AmO2H2Cl (P21/m, no. 11) by r2SCAN => nearest neighbours (O–H) 0.97 Å, nearest neighbours (Am–O) 2.41 Å, nearest neighbours (H–Cl) 2.54 Å